Simulation summary

Crystal & Space group & Method & Remark & Result \\
\hline
monoclinic AgAs$_{2}$ & #14 & HSE06 with spin–orbit coupling & - & undoped conductivity over relaxation time (best conducting, 600 K) 0.0011 ×10¹⁸ per Ω m s; undoped conductivity over relaxation time (best conducting, 900 K) 0.056 ×10¹⁸ per Ω m s; undoped conductivity over relaxation time (second, 600 K) 0.00071 ×10¹⁸ per Ω m s; undoped conductivity over relaxation time (second, 900 K) 0.033 ×10¹⁸ per Ω m s; undoped conductivity over relaxation time (third, 600 K) 0.00062 ×10¹⁸ per Ω m s; undoped conductivity over relaxation time (third, 900 K) 0.028 ×10¹⁸ per Ω m s \\
BaCaGe & Pnma & r²SCAN with spin–orbit coupling & The undoped crystal's own electrons and holes change the coefficient by 10 μV/K or more up to 10¹⁹ per cm³ at 600 K and up to 10²⁰ at 900 K, and the second set's often at heavier doping and lower temperature too. Those values, of which some even have their sign reversed, hang on the gap, and on giving electrons and holes the same relaxation time. r2SCAN usually makes a gap too narrow. HSE06 gives these bands a gap of 0.68 eV & undoped conductivity over relaxation time (300 K) 0.00019 ×10¹⁸ per Ω m s; undoped conductivity over relaxation time (600 K) 0.052 ×10¹⁸ per Ω m s; undoped conductivity over relaxation time (900 K) 0.42 ×10¹⁸ per Ω m s \\
CdZnSeS & P3m1 & r²SCAN with spin–orbit coupling & - & undoped conductivity over relaxation time (a, 900 K) 0.00020 ×10¹⁸ per Ω m s; undoped conductivity over relaxation time (c, 900 K) 0.00021 ×10¹⁸ per Ω m s \\
tetragonal CuGa$_{3}$As$_{2}$Se$_{2}$ & #115 & r²SCAN with spin–orbit coupling & The undoped crystal's own electrons and holes change the coefficient by 10 μV/K or more up to 10¹⁹ per cm³ at 600 K and up to 10²⁰ at 900 K, and the second set's often at heavier doping and lower temperature too. Those values, of which some even have their sign reversed, hang on the gap, and on giving electrons and holes the same relaxation time. r2SCAN usually makes a gap too narrow. HSE06 gives these bands a gap of 0.91 eV & undoped conductivity over relaxation time (300 K) 0.0072 ×10¹⁸ per Ω m s; undoped conductivity over relaxation time (600 K) 0.27 ×10¹⁸ per Ω m s; undoped conductivity over relaxation time (900 K) 1.1 ×10¹⁸ per Ω m s \\